{"formula": "NaAcTe₂", "sg": "R3̄m, no. 166", "case": "V_Na⁰ center, 28-atom cell, from the pure elements", "xc": "PBEsol", "remark": "doubtful", "E_form [eV]": 2.84}
{"formula": "Zr3Ni2Si4", "sg": "C2/m", "case": "neutral Si vacancy (4-fold site), 27-atom cell, from the pure elements", "xc": "PET-MAD-S 1.6 (machine-learned potential)", "E_form [eV]": 2.86}
{"formula": "Cd₃Zn₃Se₅Te", "sg": "Cm, no. 8", "case": "V_Se⁰ center (site 5 of 5), 36-atom cell, from the pure elements", "xc": "LDA", "remark": "doubtful: it includes the strain energy of another functional's geometry", "E_form [eV]": 2.84}
{"formula": "L12 LaSn₃", "case": "V_Sn⁰ center, 32-atom cell, Sn-rich", "xc": "r2SCAN", "remark": "doubtful: it includes the strain energy of another functional's geometry", "E_form [eV]": 0.35}